Calculated properties

Within DFT (r2SCAN), a Ga atom (bonded to 4 O at 1.82 to 1.87 Å) (the lower in coupling of 2 such) in underdense amorphous InGaZnO4 of density 4.75 g/cm³ (pristine structure from quench run 3) (remark: such values missed their lab check; a learned potential made the glass) is found to have a ⁷¹Ga C_Q of 8.7 MHz and a quadrupolar asymmetry of 0.85.